Calculated properties

hybrid DFT (HSE06) gives the Hf_Si-Zr_Si complex in low quartz (silica) (charge -1, spin 1/2, about C1 symmetry, nucleus: Hf with 4 O at 1.92 to 1.95 Å, part of the defect, 3.06 Å from the atom with the most spin) (remark: hardly checked against measurements for such a metal; a lower, rearranged state exists; the isotropic part lacks core polarization) an A_iso(¹⁷⁷Hf) of 132 MHz and a dipolar ¹⁷⁷Hf hyperfine coupling constant T (A∥ = a_iso + 2T) of 14.3 MHz.
DD-PBE0 gives O2 as a molecular interstitial in an amorphous oxide with cation composition Ga:Zn = 5:1 (mean over positions adjacent to cavities, electron chemical potential at the CBM, measured from O2 gas) (remark: a learned potential made the glass; not checked against measurements, and a related check on crystals missed; without dispersion) an E_f (q = 0) of 1.14 eV, an E_f (q = -1) of -0.52 eV and an E_f (q = -2) of -1.94 eV.
PBEsol on r2SCAN geometries gives Sn diffusing by the vacancy mechanism in zirconium diboride (ZrB2) (space group P6/mmm) (substitutional on the Zr site, paired with a Zr vacancy, chemical potentials limited by the elemental phases or spontaneous vacancy formation, competing compounds neglected) (remark: the same calculation in r2SCAN missed its lab check; may not be converged with the cell's size; diffusion in real samples may be far faster) a Q with thermal equilibrium vacancies (Zr-rich limit) of 10.49 eV and a Q with thermal equilibrium vacancies (B-rich limit) of 7.25 eV.
r2SCAN on r2SCAN+rVV10 geometries predicts that a surface Hf atom (bonded to 6 O, and to Cl of the adsorbate; 1.1 Å below the adsorbate-free surface's top heavy atom; one of 2 alike) beside intact adsorbed TaCl5 on clean m-HfO2(-111) (areal coverage of 0.76 per square nanometer) has a Bader charge on Hf in the ground state of 2.64 e, a Bader charge on Hf in the core-hole state, including the charge of the hole of 2.77 e and a spread of the Hf 4f7/2 initial-state shifts across like atoms (highest minus lowest) of 0.14 eV.
LAK on r2SCAN geometries predicts that a Zn atom (bonded to 5 O; 3.97 Å from the defect) at interstitial H (charge +1; as a hydroxyl; nearest metals Zn at 2.3 Å, Zn at 2.3 Å, In at 2.5 Å, In at 2.6 Å and In at 2.7 Å) in a-InZnO (In:Zn = 5:1) (remark: such values missed their lab check; a learned potential made the glass) has a zinc-67 quadrupolar coupling C_Q of -20.9 MHz.
rev-vdW-DF2 gives a cluster of 3 Sn atoms on the bare GaAs(110) surface (lowest-energy structure found, unreacted with the surface) (remark: the same calculation in r2SCAN+rVV10 missed its lab check; the flat form isn't level) an energy gain per atom on clustering of isolated adatoms (positive if clustering is favourable) of 0.23 eV and an E_(N−1) + E1 − EN (adsorbed clusters and isolated adatom) of 0.34 eV.
r2SCAN ΔSCF on r2SCAN+rVV10 geometries gives an F atom (bonded to Si of the surface; accepting an H bond from N) of reacted NF3 (split into F2HN (with H from the slab, with no bond to the surface) and F (on Si)) on H-terminated Si(110) (one H per top-layer Si atom) (areal coverage of 0.80 per square nanometer) (remark: not checked against measurements; other products may be lower) a chemical shift ΔEb of the fluorine 1s binding energy relative to fluorine bonded to nitrogen in NF3 vapour of -4.35 eV, an initial-state component of the F 1s binding energy shift with respect to F bound to N in gaseous NF3 of -2.12 eV and a screening contribution to the F 1s binding energy shift with respect to F bound to N in gaseous NF3 of -2.23 eV.
DD-RSH-CAM predicts that the K_i defect in ordered Hf0.5Zr0.5O2 (space group P-1) (atomically ordered alloy) has a nearest-neighbor K-O distance (charge state +1) of 2.22 Å and a nearest-neighbor K-O distance (charge state 0) of 2.23 Å.
HSE06 on r2SCAN geometries gives an O atom (bonded to 3 Ga; 2.82 Å from the defect) at an O vacancy with one H 3.6 Å away (charge -1; as H on metal; the missing O was bonded to 2 Ga and 1 Zn; the metals nearest to the vacant site are Ga at 1.5 Å, Ga at 1.6 Å, Zn at 2.1 Å, Ga at 3.2 Å and Ga at 3.2 Å) in amorphous Ga-Zn oxide (Ga:Zn = 2:1) (remark: such values missed their lab check; a learned potential made the glass; metals trap two of the electrons; includes a lasting rearrangement of the glass) a NQCC C_Q for ¹⁷O of 6.44 MHz.
DFT (PBEsol) gives polar orthorhombic (Pca21) HfO2 with Si on 6.25% of the cation sites and Ti on 6.25% of the cation sites (stress-free, one quasi-random Hf28Si2Ti2O64 cell, single domain, axis 1 the long one and 3 along the polarization as counted from fluorite) (remark: not checked against measurements; the polar phase is strongly distorted) an elastic tensor component C44 of 72 GPa, an elastic tensor component C55 of 29 GPa and an elastic tensor component C66 of 81 GPa.
HISS gives Zn on Ti's site in rutile TiO2 (space group P42/mnm) (net spin 0 μB at charge 0 and 1 μB at charge -1, in a metastable form at charge -1) (remark: one charge is never the lowest (negative U); depends on the cell's size) a mass-weighted lattice relaxation ΔQ between the 0 and -1 charge states of 1.27 amu^½ Å and a largest atom displacement on changing charge state, 0/-1 of 0.12 Å.
r2SCAN ΔSCF on r2SCAN+rVV10 geometries gives a C atom (bonded to 2 H, C and Al; C-C 1.53 Å, C-Al 2.03 Å) of intact adsorbed AlEt3 on clean Co(0001) surface (areal coverage of 1.19 per square nanometer) (remark: not checked against measurements; partly dissociated, with a bond stretched by over 18%; at best metastable, as a reacted form is lower) a core-level C 1s binding-energy shift (relative to C bonded to 2 H, C and Al in gaseous AlEt3, after adding the adsorbate-free surface's work function) of -1.17 eV, an initial-state part of the C 1s shift (relative to C bonded to 2 H, C and Al in gaseous AlEt3, after adding the adsorbate-free surface's work function) of 1.50 eV and a final-state (screening) part of the C 1s shift (relative to C bonded to 2 H, C and Al in gaseous AlEt3, after adding the adsorbate-free surface's work function) of -2.67 eV.
DD-RSH-CAM gives the Ni_As defect in monoclinic arsenic triselenide (space group P21/c) (occupying 4e with 3 Se neighbours at an average 2.42 Å) (remark: a less sure level; this method missed its lab check on levels) an E_ZPL (electron capture, initial charge 0) of 1.65 eV, a Franck-Condon shift dFC for capture of an electron by a center of charge 0 of 0.28 eV, an average phonon energy for electron capture in charge state 0 of 20 meV, a Huang–Rhys factor (lower bound) for electron capture in the 0 charge state of 14.0, a classical barrier for nonradiative electron capture in the 0 charge state of 1.67 eV and a vertical emission energy for radiative electron capture by the 0 state of 1.37 eV.
transition-state theory on PBEsol with r2SCAN+rVV10's prefactor gives an adsorbed Ag monomer on compressively strained Ta(110) (3%, biaxial) (remark: not checked against measurements) a per-path rate constant for hopping in the lowest-barrier direction at 25 °C of 2.7e+07 s⁻¹, a per-path rate constant for hopping in the lowest-barrier direction at 100 °C of 2.2e+08 s⁻¹, a per-path rate constant for hopping in the lowest-barrier direction at 250 °C of 2.6e+09 s⁻¹ and a per-path rate constant for hopping in the lowest-barrier direction at 400 °C of 9.9e+09 s⁻¹.
hybrid DFT (HSE06) predicts that monoclinic Hf0.5Zr0.5O2 of space group P21/c doped with Ta at a 12.5% cation-site fraction and N at a 6.25% anion-site fraction (zero pressure, one Hf14Zr14Ta4O60N4 SQS) (remark: not checked against measurements) has a shortest lattice parameter of the pseudocubic cell of 5.118 Å, a length of the middle pseudocubic axis of 5.162 Å and a long-axis lattice parameter of the pseudocubic cell of 5.302 Å.
a mean-field microkinetic model on optB88-vdW//rev-vdW-DF2 (worse than guessing on published processes) predicts that thermal ALD of W on W(110) using W(CO)6 and O2 (doses: 10 Pa for 2 s then 100 Pa for 10 s, with 5 s purges) (remark: this model missed its lab check; the growth of metal is probably false, as such processes give oxides; the model has no sink for the precursor's carbon, so any that stays limits growth; saturation is unsure, as dense layers rebuild the surface) has a lower limit of the ALD temperature window (scanned from 50 to 400 °C) of 300 °C.